Calculated properties

gas-phase reaction [GaHCl2]2 → 2 GaHCl2
functional: ωB97M(2)//PBE0-D3(BJ)
remark: not checked against measurements
298 K dissociation enthalpy: 98.4 kJ mol⁻¹

gas-phase reaction [ScF3]2 → 2 ScF3
functional: ωB97M(2)//PBE0-D3(BJ)
remark: not checked against measurements
298 K dissociation enthalpy: 247.0 kJ mol⁻¹

gas-phase reaction [Nb(NMe2)5]2 → 2 Nb(NMe2)5
functional: ωB97M(2)//PBE0-D3(BJ)
remark: not checked against measurements; the dimer is a loose pair
298 K dissociation enthalpy: 30.6 kJ mol⁻¹

gas-phase reaction [CoCl2]2 → 2 CoCl2
functional: PBE0-D3(BJ)
remark: not checked against measurements; a ground state's spin is unsure
298 K dissociation enthalpy: 126.4 kJ mol⁻¹
molar reaction entropy Δ_rS_m at 298 K and 1 bar: 142 J/(mol K)

gas-phase reaction [Ge(NH2)2]2 → 2 Ge(NH2)2
functional: ωB97M(2)//PBE0-D3(BJ)
remark: not checked against measurements
298 K dissociation enthalpy: 76.5 kJ mol⁻¹

gas-phase reaction [Zr(vinyl)4]2 → 2 Zr(vinyl)4
functional: ωB97M(2)//PBE0-D3(BJ)
remark: not checked against measurements
298 K dissociation enthalpy: 79.2 kJ mol⁻¹

gas-phase reaction Sc2Br6 → 2 ScBr3
functional: ωB97M(2)//PBE0-D3(BJ)
remark: not checked against measurements
Δ_dissH(298 K): 200.7 kJ mol⁻¹

gas-phase reaction [Zr(SiH3)4]2 → 2 Zr(SiH3)4
functional: PBE0-D3(BJ)
remark: not checked against measurements; a species has a lower, rearranged form
298 K dissociation enthalpy: 482.3 kJ mol⁻¹
molar reaction entropy Δ_rS_m at 298 K and 1 bar: 352 J/(mol K)

gas-phase reaction Al2I6 → 2 AlI3
functional: RPBE//PBE0-D3(BJ)
remark: not checked against measurements
Δ_dissH(298 K): 53.1 kJ mol⁻¹

gas-phase reaction [PbBr2]2 → 2 PbBr2
functional: ωB97M-V//PBE0-D3(BJ)
remark: not checked against measurements
298 K dissociation enthalpy: 121.2 kJ mol⁻¹
free energy change ΔG for the reaction at 298 K, 1 bar: 68 kJ mol⁻¹
free energy change ΔG for the reaction at 500 K, 1 bar: 29 kJ mol⁻¹
free energy change ΔG for the reaction at 700 K, 1 bar: -11 kJ mol⁻¹

gas-phase reaction [BH2(OEt)]2 → 2 BH2(OEt)
functional: r²SCAN-D4//PBE0-D3(BJ)
remark: not checked against measurements
298 K dissociation enthalpy: 50.6 kJ mol⁻¹

gas-phase reaction [Ag(NEtMe)]2 → 2 Ag(NEtMe)
functional: ωB97M(2)//PBE0-D3(BJ)
remark: not checked against measurements
298 K dissociation enthalpy: 215.3 kJ mol⁻¹

gas-phase reaction [ZnCl(OAc)]2 → 2 ZnCl(OAc)
functional: ωB97M(2)//PBE0-D3(BJ)
remark: not checked against measurements
298 K dissociation enthalpy: 113.2 kJ mol⁻¹

the gas-phase reaction [Sc(NCO)3]2 → 2 Sc(NCO)3
functional: ωB97M(2)//PBE0-D3(BJ)
remark: not checked against measurements
298 K dissociation enthalpy: 234.9 kJ mol⁻¹

the gas-phase reaction Mo2O2F8 → 2 MoOF4
functional: rev-vdW-DF2//PBE0-D3(BJ)
remark: not checked against measurements
Δ_dissH(298 K): 37.2 kJ mol⁻¹

gas-phase reaction [SnF4]2 → 2 SnF4
functional: CCSD(T)//PBE0-D3(BJ)
298 K dissociation enthalpy: 70.9 kJ mol⁻¹

gas-phase reaction [WO2Cl2]2 → 2 WO2Cl2
functional: PBE0-D3(BJ)
remark: not checked against measurements
298 K dissociation enthalpy: 66.0 kJ mol⁻¹
molar reaction entropy Δ_rS_m at 298 K and 1 bar: 195 J/(mol K)

the gas-phase reaction [La(OiPr)3]2 → 2 La(OiPr)3
functional: r²SCAN-D4//PBE0-D3(BJ)
remark: not checked against measurements
298 K dissociation enthalpy: 212.4 kJ mol⁻¹

gas-phase reaction [AlH2F]2 → 2 AlH2F
functional: PBE0-D3(BJ)
remark: not checked against measurements
298 K dissociation enthalpy: 178.8 kJ mol⁻¹
molar reaction entropy Δ_rS_m at 298 K and 1 bar: 175 J/(mol K)

the gas-phase reaction [ZnH(OEt)]2 → 2 ZnH(OEt)
functional: ωB97M-V//PBE0-D3(BJ)
remark: not checked against measurements
298 K dissociation enthalpy: 165.5 kJ mol⁻¹
free energy change ΔG for the reaction at 298 K, 1 bar: 111 kJ mol⁻¹
free energy change ΔG for the reaction at 500 K, 1 bar: 72 kJ mol⁻¹
free energy change ΔG for the reaction at 700 K, 1 bar: 35 kJ mol⁻¹

gas-phase reaction [Zn(CF3)2]2 → 2 Zn(CF3)2
functional: CCSD(T)//PBE0-D3(BJ)
remark: not checked against measurements; the dimer is a loose pair
298 K dissociation enthalpy: 54.2 kJ mol⁻¹

gas-phase reaction W2O4Cl4 → 2 WO2Cl2
functional: ωB97M(2)//PBE0-D3(BJ)
remark: not checked against measurements
Δ_dissH(298 K): 48.8 kJ mol⁻¹

gas-phase reaction [ZnMe(OiPr)]2 → 2 ZnMe(OiPr)
functional: PBE0-D3(BJ)
remark: not checked against measurements
298 K dissociation enthalpy: 149.0 kJ mol⁻¹
molar reaction entropy Δ_rS_m at 298 K and 1 bar: 184 J/(mol K)

the gas-phase reaction [SiF2]2 → 2 SiF2
functional: ωB97M(2)//PBE0-D3(BJ)
remark: not checked against measurements
298 K dissociation enthalpy: -4.4 kJ mol⁻¹

gas-phase reaction [CrO2Cl2]2 → 2 CrO2Cl2
functional: PBE0-D3(BJ)
remark: not checked against measurements; the dimer is a loose pair
298 K dissociation enthalpy: 8.3 kJ mol⁻¹
molar reaction entropy Δ_rS_m at 298 K and 1 bar: 146 J/(mol K)

gas-phase reaction [B(SiMe3)3]2 → 2 B(SiMe3)3
functional: r²SCAN-D4//PBE0-D3(BJ)
remark: not checked against measurements; a species has a lower, rearranged form; the dimer is a loose pair
298 K dissociation enthalpy: 53.3 kJ mol⁻¹

the gas-phase reaction [BCl2I]2 → 2 BCl2I
functional: r²SCAN-D4//PBE0-D3(BJ)
remark: not checked against measurements; the dimer is a loose pair
298 K dissociation enthalpy: 8.2 kJ mol⁻¹

gas-phase reaction [Hf(OEt)4]2 → 2 Hf(OEt)4
functional: ωB97M(2)//PBE0-D3(BJ)
remark: not checked against measurements
298 K dissociation enthalpy: 172.4 kJ mol⁻¹

gas-phase reaction [GaCl]2 → 2 GaCl
functional: ωB97M(2)//PBE0-D3(BJ)
298 K dissociation enthalpy: 56.8 kJ mol⁻¹

gas-phase reaction [Al(NCO)3]2 → 2 Al(NCO)3
functional: ωB97M(2)//PBE0-D3(BJ)
remark: not checked against measurements
298 K dissociation enthalpy: 195.6 kJ mol⁻¹

the gas-phase reaction [Ti(SH)4]2 → 2 Ti(SH)4
functional: r²SCAN-D4//PBE0-D3(BJ)
remark: not checked against measurements
298 K dissociation enthalpy: 73.1 kJ mol⁻¹

gas-phase reaction Nb2F10 → 2 NbF5
functional: PBE0-D3(BJ)
remark: not checked against measurements
Δ_dissH(298 K): 72.0 kJ mol⁻¹
ΔrS at 298 K, 1 bar: 173 J/(mol K)